Lu2Ge2O7 [P41212], holes; r2SCAN + SOC (remark: The holes are so heavy that they may hop rather than move in bands, which the calculation assumes); S (300 K, doping 1e+18 cm⁻³) 759 uV/K; S (300 K, doping 1e+19 cm⁻³) 560 uV/K; S (300 K, doping 1e+20 cm⁻³) 363 uV/K; S (300 K, doping 1e+21 cm⁻³) 172 uV/K